Calculated properties

transition-state theory on ωB97M-V//r²SCAN+rVV10 gives the reaction O-H* + Hf(NMe2)4 → O-Hf(NMe2)3* + HNMe2 (Hf(NMe2)4 = tetrakis(dimethylamido)hafnium) at a full inhibitor layer of CF3C2H4SH (bound by CF3C2H4SH + OH* → C3H4SF3* + H2O; 3.3 per nm²) on amorphous HfO2 with 6.7 OH per 100 Å² of surface (1.19 nm² cell, gas at 10 Pa) (remark: not checked against measurements; an unconfirmed saddle; one patch of a glass that a learned potential made; the separated products may be too high; with estimated vibrations) a log10(r_net / s⁻¹) per site at 150 °C, competing reactions neglected of -3.1, a log10(r_net / s⁻¹) per site at 250 °C, competing reactions neglected of -4.0 and a log10(r_net / s⁻¹) per site at 350 °C, competing reactions neglected of -4.7.